## La4AlInO in I4mm
HISS results
D(E) averaged from about 0.4 eV below to about 0.4 eV above EF: 0.448 states/eV per atom
energy of mixing ΔE_mix (reference states: La4Al2O and La4In2O, both in space group I4/mmm): -8.094 meV atom⁻¹